{"compound": "dried amorphous SiO2, with strained, exposed Si and 1.4 free OH per nm²", "system": "band of the O-H stretch of OH bonded to Si (one mode per cell) at the reacting site before the step O-H* + HfCl4 → O-HfCl3* + HCl, 1.5 nm² cell", "method": "r2SCAN+rVV10", "remark": "not checked against measurements; one small patch, and a learned potential made the glass", "IR band intensity per simulation cell (electric field along the surface normal) [km/mol]": 5.3}
{"compound": "bare Si(100), with buckled dimers (p(2×2))", "system": "band of the antisymmetric C-H stretch of CH3 bonded to N (mixed with the antisymmetric C-H stretch of CH3 bonded to C; the higher in wavenumber of 2 such; 6 modes per cell) at the reacting site after the step Hf(NEtMe)4 → Hf(NEtMe)3* + NEtMe*, 1.2 nm² cell", "method": "r2SCAN+rVV10", "remark": "not checked against measurements; this method's intensities are noisy on Si and Ge, and weak ones by twofold or more; the product may have lower forms", "IR band intensity per simulation cell (electric field along the surface normal) [km/mol]": 15}
{"compound": "hydroxylated (0001) surface of α-Al2O3 at a bridging OH coverage of 15.3 nm⁻²", "system": "band of the bend of OH bonded to two Al (the higher in wavenumber of 2 such; 21 modes per cell), slab model with a cell area of 1.4 nm²", "method": "rev-vdW-DF2", "remark": "not checked against measurements", "IR band intensity per simulation cell (electric field along the surface normal) [km/mol]": 200}
{"compound": "β-Si3N4(0001) with 6.0 NH2 and 6.0 NH per nm²", "system": "band of the N-H stretch of hydrogen-bonded NH bonded to two Si (one mode per cell) at the reacting site after the step N-H* + SiH3(NiPr2) → N-SiH3* + HNiPr2, 1.5 nm² cell", "method": "DFT (PBEsol)", "remark": "not checked against measurements; the product may have lower forms; rough, from few k-points", "in-plane infrared intensity Ix + Iy per cell [km/mol]": 1000}